Simulation summary

formula; symmetry; case; measured; theory; remark; result
ZnHf2O5; #63; -; -; DFT (r2SCAN); -; "crystal density 7.81 g/cm^3; ΔE vs. competing phases 84 meV atom⁻¹; cohesion energy 6.73 eV per atom"
zinc-blende AlP; #216; -; formation enthalpy = -39.3 kcal/mol (298 K); DFT (PBEsol); -; formation energy from the elements -0.6 eV per atom
Cu9Ge; #11; -; -; DFT (r2SCAN); -; net magnetic moment μ 0.0 μB per atom
Be15Al4O21(11-22) surface; #157; -; -; DFT (r2SCAN); may be polar; surface energy γ 1.9 J/m^2
CoB; #62; -; band gap = 0 eV (a metal, no gap); mBJ; -; computed Eg (mBJ) 0.00 eV
Ag2Ge2RuS5; P1; -; -; r2SCAN+rVV10; -; "ΔE vs. competing phases 88 meV atom⁻¹; N(EF) 0.29 per eV per atom"
NiAl2O5; #11; -; -; r2SCAN+U; -; computed smallest direct gap 1.91 eV
Rb2YSbS4; R-3m; -; -; r2SCAN, harmonic; -; "r2SCAN frequency of the lowest optical mode at Γ (negative values denote imaginary frequencies) -28 cm^-1; frequency of the top phonon branch at Γ at the r2SCAN level, ignoring LO-TO splitting 296 cm^-1; DFT (r2SCAN) frequency of the lowest-lying period-doubling lattice mode (imaginary taken as negative) -82 cm^-1; phonon ω_min (r2SCAN, negative if imaginary, else 0) -91 cm^-1; phonon cutoff frequency from r2SCAN 312 cm^-1"
B; #5; no spin; B (amorphous): formation enthalpy = 4 kJ/mol (298.15 K); DFT (r2SCAN); -; formation energy from the elements 0.1 eV per atom
ZnMn2SiS5; Pmn21; -; -; r2SCAN+rVV10; -; "crystal density 3.46 g/cm^3; ΔE vs. competing phases 33 meV atom⁻¹; cohesion energy 4.14 eV per atom"
BaSrY2S5; #55; -; -; DFT (r2SCAN); -; "crystal density 3.86 g/cm^3; ΔE vs. competing phases 53 meV atom⁻¹; cohesion energy 5.41 eV per atom"
ZnZrWO6; #60; -; -; r2SCANh; -; net magnetic moment μ 0.0 μB per atom
V3Al; #63; -; -; r2SCAN+rVV10; -; volume per atom 14 Å3/atom
MnRh3Sb4; #162; -; -; r2SCAN+rVV10; -; "maximum on-site magnetic moment 3.74 Bohr magnetons; spontaneous magnetization 0.26 T; modulus of the electron spin polarization P(EF) 20 %; energy of the lowest non-ferromagnetic order relative to the ferromagnetic state 18 meV per magnetic atom"
Tl2TeO6; #13; -; -; r2SCAN+rVV10; -; "shear modulus μ 41 GPa; E 110 GPa"
ZnW2O5; P3m1; -; -; DFT (r2SCAN); the magnetic order is undecided; net magnetic moment μ 0.0 μB per atom